We ran r²SCAN on a free-standing 0.95 nm diameter [2-1-10] nanowire of MoP [P-6m2] (16 atoms per repeat, as Mo8P8, 300 K, current along the wire, by projection on atomic spheres) (remark: magnetic here, unlike the bulk, perhaps spuriously) and found that its share of the ballistic conductance (on the undercoordinated atoms) is 64.0 %.